crystal & system & method & remark & result \\
\hline
bare (110) face of tungsten & reaction Si2Cl6 → Si(SiCl3)Cl2* + Cl* at a full inhibitor layer of butanethiol (bound by BuSH → C4H9S* + ½ H2; 6.1 per nm²), less one molecule per cell,, 1.48 nm² supercell, gas pressure 10 Pa & transition-state theory on r2SCAN+rVV10 & not checked against measurements; from a constrained structure, not a true saddle; the reference layer relaxed to a lower form; the top may be a constrained point on the way into the layer; with estimated vibrations & Arrhenius activation energy E_a with the adsorbed state as initial state, T = 400 °C 0.97 eV; log₁₀ of the Arrhenius prefactor for the surface reaction starting from the adsorbed state, in s⁻¹, at 400 °C 12.4; log10 of the rate constant from the adsorbed state in s⁻¹ at 400 °C 5.1; log10 of the forward turnover frequency in s⁻¹ at 400 °C, neglecting the reverse reaction -4.6 \\
amorphous HfO2 surface with an OH density of 6.7 nm⁻² & tetrakis(dimethylamido)hafnium adsorbed on a full inhibitor layer of p-toluidine (bound by toluidine + OH* → C7H8N* + H2O; 4.2 per nm²), lateral cell area: 1.19 nm² & r2SCAN+rVV10 & one patch of a glass that a learned potential made & shortest H···H distance between the molecule and an inhibitor 2.16 Å; height of the precursor's Hf relative to the undisturbed layer's topmost non-H atom 3.1 Å; net Bader charge of the adsorbed molecule 0.01 e \\
bare TiN(100) & reaction Ru(tmm)(CO)3 → Ru(tmm)(CO)2* + CO* (Ru(tmm)(CO)3 = tricarbonyl(trimethylenemethane)ruthenium) at a full inhibitor layer of 1,2-ethanedithiol (bound by ethanedithiol → C2H5S2* + ½ H2; 3.4 per nm²), 1.78 nm² cell & rev-vdW-DF2//r2SCAN+rVV10 & not checked against measurements; the reference layer relaxed to a lower form & final-state energy with products adsorbed, relative to reactants at infinite separation 0.40 eV \\
bare (111) face of rhodium & reaction Ru(EtCp)2 → Ru(EtCp)* + EtCp* (Ru(EtCp)2 = bis(ethylcyclopentadienyl)ruthenium) at a full inhibitor layer of aniline (bound by aniline → C6H6N* + ½ H2; 3.0 per nm²), lateral cell area: 0.99 nm² & r2SCAN+rVV10 & not checked against measurements; an unconfirmed saddle; r2SCAN+rVV10's magnetism here may be an artefact; the inhibitors move aside, over an unknown barrier & transition-state level, with the zero of energy at the separated reactants 2.88 eV; TS energy on the inhibited surface relative to that on the uninhibited surface, each at its best site 5.38 eV \\
F/NH-terminated amorphous Si3N4 (4.3 F nm⁻², 4.3 NH nm⁻²) & reaction Ru(PhEt)(Et-chd) → Ru(PhEt)* + Et-chd (Ru(PhEt)(Et-chd) = (1-ethyl-1,4-cyclohexadiene)(ethylbenzene)ruthenium), 1.16 nm² supercell, gas pressure 10 Pa & transition-state theory on optB88-vdW//r2SCAN+rVV10 & r2SCAN+rVV10 missed its lab check on sticking probabilities; a higher saddle may lie on the way; a lower path may exist; an approximate top, which may be no true saddle; crowded by its periodic images; its edge-sharing tetrahedra may be unusually reactive; one patch of a glass that a learned potential made; the slab has a lower form & Arrhenius activation energy E_a with the adsorbed state as initial state, T = 250 °C 1.96 eV; log10 of the rate constant from the adsorbed state in s⁻¹ at 250 °C -5.1 \\
Si(100)-(2×1), with one NH2 and one H on each dimer, and every NH2 on the same side of the row & reaction Ru(dmbd)(CO)3 → Ru(dmbd)(CO)2* + CO (Ru(dmbd)(CO)3 = tricarbonyl(2,3-dimethylbutadiene)ruthenium), 1.18 nm² cell & optB88-vdW//r2SCAN+rVV10 & r2SCAN+rVV10 missed its lab check on barriers & activation barrier from the adsorbed state 1.54 eV; transition-state level, with the zero of energy at the separated reactants 0.77 eV \\
bare Cu(111) & reaction [C4H9S]* + SiH2(NEt2)2 → NEt2* + [C4H9S]SiH2(NEt2) (SiH2(NEt2)2 = bis(diethylamino)silane) at a full inhibitor layer of butanethiol (bound by BuSH → C4H9S* + ½ H2; 6.1 per nm²), 1.48 nm² cell & optB88-vdW//r2SCAN+rVV10 & not checked against measurements; a surface atom is drawn up, over an unknown barrier; from a constrained structure, not a true saddle & transition-state level, with the zero of energy at the separated reactants 2.35 eV; activation barrier from the adsorbed state 3.05 eV \\
Mo(110) + (2×1)-O(3-fold hollow) at θ = 1/2 & reaction Ru(EtCp)2 → C14H17Ru* + H* (by C-H scission, on the surface's metal atoms; Ru(EtCp)2 = bis(ethylcyclopentadienyl)ruthenium) at a full inhibitor layer of butanethiol (bound by BuSH → C4H9S* + ½ H2; 5.0 per nm²), less one molecule per cell,, 1.82 nm² supercell, gas pressure 10 Pa & transition-state theory on rev-vdW-DF2//r2SCAN+rVV10 & not checked against measurements; an unconfirmed saddle; assumes that the H is carried off; the reference layer relaxed to a lower form; with estimated vibrations & log10 of the site-normalised net rate (s⁻¹) at 150 °C, parallel reactions not considered -20.9; log10 of the site-normalised net rate (s⁻¹) at 250 °C, parallel reactions not considered -17.1; log10 of the site-normalised net rate (s⁻¹) at 350 °C, parallel reactions not considered -14.4 \\